DFT results

| formula | case | method | remark | result |
|---|---|---|---|---|
| WCl$_4$⁺ formation from gas-phase WCl$_4$Br (e⁻ + WCl$_4$Br → WCl$_4$⁺ + Br + 2e⁻) | - | PBE0-D3(BJ)//ωB97X-D3(BJ) | not checked against measurements | thermochemical threshold energy at 0 K 10.27 eV |
| (2×1)-reconstructed Si(100) carrying one H on every dimer atom | etch step (*Si)2(*SiH)SiF + HF(g) + NH3(g) → (*Si)(*SiH)SiF2 + *SiH + NH3(g) (HF breaking the Si-Si back bond, with NH3 as the proton's relay), 1.18 nm² surface cell | HSE06-D3(BJ)//r2SCAN+rVV10 | r2SCAN+rVV10 missed its lab check on barriers | activation barrier (from the adsorbed state) 0.95 eV; transition-state energy (relative to the separated reactants) 0.02 eV; reverse barrier (from the adsorbed products) 0.94 eV |